Computed values

compound  symmetry  functional  result
CdLa2Si2  P4/mbm  r²SCAN  mean atomic volume 25.4 Å3/atom
Ba2Ga5Al3  P-4m2  r²SCAN  Ba 5p orbital occupancy per atom 5.9; occupied Ba 5p band centre relative to EF -13.66 eV; Ga 4s orbital occupancy per atom 1.1; occupied Ga 4s band centre relative to EF -6.35 eV; Ga 4p orbital occupancy per atom 2.3; occupied Ga 4p band centre relative to EF -3.13 eV
Pb2KF5  Cmcm  r²SCAN shifted to the HSE06 gap + SOC  RI at 589 nm (along a) 1.65; refractive index at 589 nm for light polarized along b 1.63; n (E ∥ c, λ = 589 nm) 1.64
InK3I4  Cmmm  r²SCAN+rVV10  average partial charge on potassium by Bader partitioning 0.83 e; average partial charge on indium by Bader partitioning 0.64 e; average partial charge on iodine by Bader partitioning -0.78 e
KLuP2O7  P21/c  r²SCAN  energy above the convex hull 0.0 meV/atom; E_coh per atom 5.79 eV atom⁻¹; crystallographic density Dx 3.85 g/cm3
GaRhNiHf  F-43m  r²SCAN  unscreened free-electron (Drude) plasma energy 2.50 eV; smallest eigenvalue of the unscreened plasma frequency tensor 2.35 eV; lowest plasmon frequency 14.81 eV; fraction of incident sunlight absorbed by an opaque specimen 49 %; daylight transmittance of a 10 nm film 35 %; average interband ε₂ between 800 and 2500 nm 37
Ga2CuCo  P4/mmm  r²SCAN  ratio of absorption cross-section to particle volume for a small sphere suspended in water at wavelengths of 400 to 700 nm 16 μm²/μm³; ratio of absorption cross-section to particle volume for a small sphere suspended in water at wavelengths of 700 to 1350 nm 5.9 μm²/μm³
MoSi2-type Pd2Hf  -  r²SCAN  ε′(633 nm) 5.5; imaginary part of the dielectric constant at a wavelength of 633 nm 9.0
PtRh2Mg3Y2La  Amm2  r²SCAN  La 5d orbital occupancy per atom 2.5; occupied La 5d band centre relative to EF -2.29 eV; La 4f orbital occupancy per atom 0.2; occupied La 4f band centre relative to EF -1.76 eV; Y 4d orbital occupancy per atom 2.1; occupied Y 4d band centre relative to EF -2.18 eV
Sn2GeTe3  Pm  HSE  calculated band-gap energy 0.28 eV
TaMnO4  C2/m  HSE  calculated smallest valence-to-conduction band separation at the same k-point 3.33 eV; calculated fundamental gap including spin–orbit effects 2.85 eV
Pt2Co3  Fdd2  r²SCAN  magnitude of the spin contribution to the cobalt magnetic moment in the presence of SOC 2.14 μ_B; magnitude of the spin contribution to the platinum magnetic moment in the presence of SOC 0.41 μ_B; total spin magnetic moment with spin-orbit coupling 6.85 μB per formula unit